Li$_2$Zn$_2$(CO$_3$)$_3$ (space group R32, no. 155) was studied in r²SCAN, where its formation energy equals -1.7 eV/atom. TlPd2Se3 (space group P-3m1) was studied in r²SCAN+rVV10, where its formation energy equals -0.4 eV/atom. Within r²SCAN, Zn(BF$_4$)F (space group C2/c, no. 15) is found to have a formation energy of -2.9 eV/atom. Within PBE, TlNi$_2$S$_2$ (space group I4/mmm, no. 139) is found to have a formation energy of -0.3 eV/atom. Within r²SCAN+rVV10, LaHfIr$_2$ (space group Cmcm, no. 63) (spin-unpolarized) is found to have a formation energy of -0.8 eV/atom. Within PBEsol, ThRuGe$_2$ (space group Pnma, no. 62) is found to have a formation energy of -0.7 eV/atom. Within r²SCAN, Na3GaF6 (space group R3) is found to have a formation energy of -3.0 eV/atom. Gd$_2$RuPd (space group Fm$\bar{3}$m, no. 225) was studied in r²SCAN, where its formation energy equals -0.5 eV/atom. Within r²SCAN, CuAlTe$_2$ (space group P$\bar{4}$m2, no. 115) is found to have a formation energy of -0.4 eV/atom. KRaBaPt (space group P3m1) was studied in r²SCAN, where its formation energy equals -0.5 eV/atom. Within r²SCAN, TiVN2 (space group R-3m) (no spin) is found to have a formation energy of -1.6 eV/atom. Cu$_2$ScS$_2$ (space group P$\bar{3}$m1, no. 164) was studied in r²SCAN+rVV10, where its formation energy equals -0.9 eV/atom. N-melilite (Y$_2$Si$_3$O$_3$N$_4$) was studied in r²SCAN, where its formation energy equals -2.3 eV/atom. Within HSE06+D3, Tl$_{12}$Sb$_4$Te$_3$S$_9$ (space group R3, no. 146) is found to have a formation energy of -0.3 eV/atom. Within r²SCAN, ZnSnV2O8 (space group C2/m) is found to have a formation energy of -2.2 eV/atom. Within PBEsol, Ir7Al (space group Fm-3m) is found to have a formation energy of -0.2 eV/atom. Within r²SCAN+rVV10, TlCdBr3 (space group Pnma) is found to have a formation energy of -1.0 eV/atom. Within r²SCAN, NpOsB$_4$ (space group Cmmm, no. 65) is found to have a formation energy of -0.6 eV/atom. LaCuBiAs (space group P4/nmm, no. 129) was studied in PBEsol, where its formation energy equals -0.7 eV/atom. Within r²SCAN, NdCuSi (space group P6$_3$/mmc, no. 194) is found to have a formation energy of -0.7 eV/atom. Within r²SCAN, ScOsP (space group P$\bar{6}$2m, no. 189) is found to have a formation energy of -1.1 eV/atom. BaSrMgGe2 (space group Amm2) was studied in r²SCAN, where its formation energy equals -0.7 eV/atom. half-Heusler TiRuSb (space group F-43m) was studied in r²SCAN, where its formation energy equals -0.5 eV/atom. Within r²SCAN, Y$_2$CrO$_6$ (space group I$\bar{4}$2m, no. 121) is found to have a formation energy of -3.0 eV/atom.